Computed values

binary-encounter-Bethe (BEB) theory on Hartree-Fock orbitals with an ωB97M-V threshold gives gaseous IrS2 (name: iridium disulfide) (remark: not checked against measurements; spin-contaminated) a σ_ion (total, electron impact, 10 eV) of 0.109 Å².
binary-encounter-Bethe (BEB) theory on G0W0 levels//ωB97X-D3(BJ) gives gaseous CuCl(NMe3) (name: chloro(trimethylamine)copper) (remark: not checked against measurements) a σ_ion (total, electron impact, 10 eV) of 0.280 Å², a σ_ion (total, electron impact, 12 eV) of 1.05 Å², a σ_ion (total, electron impact, 15 eV) of 2.49 Å², a σ_ion (total, electron impact, 20 eV) of 5.78 Å², a σ_ion (total, electron impact, 30 eV) of 11.1 Å² and a σ_ion (total, electron impact, 50 eV) of 16.1 Å².
binary-encounter-Bethe (BEB) theory on G0W0 levels//ωB97X-D3(BJ) predicts that gaseous Co(MeCp)H (name: hydrido(methylcyclopentadienyl)cobalt) (remark: not checked against measurements) has a σ_ion (total, electron impact, 10 eV) of 0.409 Å², a σ_ion (total, electron impact, 12 eV) of 1.29 Å², a σ_ion (total, electron impact, 15 eV) of 3.05 Å², a σ_ion (total, electron impact, 20 eV) of 6.68 Å², a σ_ion (total, electron impact, 30 eV) of 12.1 Å² and a σ_ion (total, electron impact, 50 eV) of 16.8 Å².
binary-encounter-Bethe (BEB) theory on G0W0 levels//ωB97X-D3(BJ) predicts that gaseous VO(NH2)3 (name: triamidooxovanadium) (remark: not checked against measurements) has a σ_ion (total, electron impact, 10 eV) of 0.134 Å², a σ_ion (total, electron impact, 12 eV) of 0.739 Å², a σ_ion (total, electron impact, 15 eV) of 2.33 Å², a σ_ion (total, electron impact, 20 eV) of 5.28 Å², a σ_ion (total, electron impact, 30 eV) of 9.42 Å² and a σ_ion (total, electron impact, 50 eV) of 13.1 Å².
binary-encounter-Bethe (BEB) theory on G0W0 levels//ωB97X-D3(BJ) gives gaseous VCl3(NCO) (name: trichloro(isocyanato)vanadium) (remark: not checked against measurements) a σ_ion (total, electron impact, 10 eV) of 0.00455 Å², a σ_ion (total, electron impact, 12 eV) of 0.140 Å², a σ_ion (total, electron impact, 15 eV) of 1.94 Å², a σ_ion (total, electron impact, 20 eV) of 5.90 Å², a σ_ion (total, electron impact, 30 eV) of 11.5 Å² and a σ_ion (total, electron impact, 50 eV) of 16.3 Å².
binary-encounter-Bethe (BEB) theory on Hartree-Fock orbitals with an ωB97M-V threshold gives gaseous NiI(NH2) (name: amidoiodonickel) (remark: not checked against measurements) a σ_ion (total, electron impact, 10 eV) of 0.268 Å² and a σ_ion (total, electron impact, 12 eV) of 1.35 Å².
binary-encounter-Bethe (BEB) theory on G0W0 levels//ωB97X-D3(BJ) gives gaseous InMe2(OtBu) (name: (tert-butoxo)dimethylindium) (remark: not checked against measurements) a σ_ion (total, electron impact, 10 eV) of 0.204 Å², a σ_ion (total, electron impact, 12 eV) of 0.956 Å², a σ_ion (total, electron impact, 15 eV) of 3.37 Å², a σ_ion (total, electron impact, 20 eV) of 8.93 Å², a σ_ion (total, electron impact, 30 eV) of 16.8 Å² and a σ_ion (total, electron impact, 50 eV) of 23.4 Å².
binary-encounter-Bethe (BEB) theory on G0W0 levels//ωB97X-D3(BJ) predicts that gaseous AlCl2(NEt2) (name: dichloro(diethylamido)aluminium) (remark: not checked against measurements) has a σ_ion (total, electron impact, 10 eV) of 0.149 Å², a σ_ion (total, electron impact, 12 eV) of 0.481 Å², a σ_ion (total, electron impact, 15 eV) of 2.90 Å², a σ_ion (total, electron impact, 20 eV) of 8.42 Å², a σ_ion (total, electron impact, 30 eV) of 16.1 Å² and a σ_ion (total, electron impact, 50 eV) of 22.2 Å².
binary-encounter-Bethe (BEB) theory on G0W0 levels//ωB97X-D3(BJ) gives gaseous MeSH (name: methanethiol) (remark: not checked against measurements) a σ_ion (total, electron impact, 10 eV) of 0.0999 Å², a σ_ion (total, electron impact, 12 eV) of 0.495 Å², a σ_ion (total, electron impact, 15 eV) of 1.36 Å², a σ_ion (total, electron impact, 20 eV) of 3.14 Å², a σ_ion (total, electron impact, 30 eV) of 5.58 Å² and a σ_ion (total, electron impact, 50 eV) of 7.33 Å².
binary-encounter-Bethe (BEB) theory on G0W0 levels//ωB97X-D3(BJ) predicts that gaseous Sr(OH)2 (name: dihydroxostrontium) (remark: not checked against measurements) has a σ_ion (total, electron impact, 10 eV) of 0.174 Å², a σ_ion (total, electron impact, 12 eV) of 1.02 Å², a σ_ion (total, electron impact, 15 eV) of 2.27 Å², a σ_ion (total, electron impact, 20 eV) of 4.15 Å², a σ_ion (total, electron impact, 30 eV) of 6.41 Å² and a σ_ion (total, electron impact, 50 eV) of 8.24 Å².
binary-encounter-Bethe (BEB) theory on G0W0 levels//ωB97X-D3(BJ) predicts that gaseous Sc(iPr)Cl2 (name: dichloro(isopropyl)scandium) (remark: not checked against measurements) has a σ_ion (total, electron impact, 10 eV) of 0.156 Å², a σ_ion (total, electron impact, 12 eV) of 0.662 Å², a σ_ion (total, electron impact, 15 eV) of 3.23 Å², a σ_ion (total, electron impact, 20 eV) of 7.87 Å², a σ_ion (total, electron impact, 30 eV) of 14.1 Å² and a σ_ion (total, electron impact, 50 eV) of 18.8 Å².
binary-encounter-Bethe (BEB) theory on G0W0 levels//ωB97X-D3(BJ) gives gaseous Hf(OMe)4(NHMe2) (name: (dimethylamine)tetramethoxohafnium) (remark: not checked against measurements) a σ_ion (total, electron impact, 10 eV) of 0.130 Å², a σ_ion (total, electron impact, 12 eV) of 1.62 Å², a σ_ion (total, electron impact, 15 eV) of 4.47 Å², a σ_ion (total, electron impact, 20 eV) of 11.7 Å², a σ_ion (total, electron impact, 30 eV) of 22.3 Å² and a σ_ion (total, electron impact, 50 eV) of 31.4 Å².